Simulation summary

Compound	Space group	Method	Computed band gap [eV]
rhombohedral Ag4Zn	No. 166	r2SCAN	0.00